DFT results

We ran HSE06 on r2SCAN geometries on a Ga atom (bonded to 4 O; 2.80 Å from the defect) at interstitial H (charge +1; as a hydroxyl; nearest metals In at 2.6 Å, In at 2.6 Å, Ga at 2.8 Å, Zn at 3.1 Å and In at 3.1 Å) in a-InGaZnO₄ at a low density of 5.53 g/cm³ (remark: such values missed their lab check; a learned potential made the glass; includes a lasting rearrangement of the glass) and found that its ⁷¹Ga quadrupole coupling constant (C_Q) is -20.9 MHz.